Computed values

IrTa (P4/mmm, No. 123) was studied in DFT (PBE), where its lowest Γ-point phonon frequency excluding acoustic modes (imaginary reported as negative) equals 119.1 cm-1.

Within r2SCAN meta-GGA, a two-dimensional crystal of TiZrSe₂Te₂ (biaxial in-plane strain ε = +1.5%) is found to have a theoretical band gap Eg of 0.00 eV.

Within PET-OMat-S (machine-learned potential), Sr₂BaS₃ (P3̄m1, No. 164) is found to have a formation energy from the elements of -2.12 eV atom⁻¹.

Within MS2, ScYLa₂O₆ (Pm, No. 6) is found to have an average electron effective mass of 0.65 m_0.

Ga₂InScO₆ (Cm, No. 8) ((001) in-plane biaxial strain of +2%) was studied in DFT (PBE) (remark: doubtful), where its directional harmonic mean hole mass ⟨1/mh*⟩⁻¹ equals 0.990 m_0.

TaNbP2 (Pmma) was studied in SevenNet-l3i5 (machine-learned potential) (remark: without LO-TO splitting), where its highest Γ-point phonon frequency equals 374 cm-1.

Within DFT-LDA, Cu2NI (I-4m2) (at 6 GPa) is found to have a V/N of 17.7 A^3/atom.

Within GW (G0W0 from PBE), cubic perovskite strontium titanate is found to have a theoretical lowest direct bandgap of 3.548 eV. Experiment gives it a smallest direct gap of 3.75 eV (cubic perovskite, Γ-Γ).

Within TPSS, AlMoCo6 (P4/mmm) is found to have a magnetic moment per atom of 0.54 μB/atom.

titanium dioxide-II (Pbcn, No. 60) ((010) in-plane biaxial strain of +3%) was studied in DFT (PBE) (remark: doubtful), where its average electron effective mass equals 1.88 m_0. When unstrained TiO2 (anatase, I41/amd) is measured, the electron mass is 1 m_e (approximate).

Within DFT-LDA, MnSc₃BC₃ (Cm, No. 8) is found to have a magnetic moment per atom of 0.20 μB/atom.

Within DFT (PBE), cubic perovskite lanthanum aluminate ((111) biaxial strain, ε∥ = +4.5%, ε⊥ = 0) (remark: without LO-TO splitting) is found to have a highest Γ-point phonon frequency of 553 cm-1.

Mn₂SeO₅ (C2/m, No. 12) was studied in PBE+U, where its V/N equals 15.3 A^3/atom.

A two-dimensional crystal of Pt₂TiS₂Se₄ (+2% uniaxial strain along the shortest lattice vector) was studied in SCAN, where its directional harmonic mean hole mass ⟨1/mh*⟩⁻¹ equals 0.409 m_0.

SnSiO₄ (Cmmm, No. 65) (under uniaxial strain of -1% in the [001] direction) was studied in DFT (PBE), where its elastic strain energy equals 1.144 meV per atom and its axial stress under uniaxial loading (tensile positive) equals -3.615 GPa.

PbSi₂CGe₂ (P3m1, No. 156) was studied in r2SCAN+rVV10, where its theoretical band gap Eg equals 0.00 eV.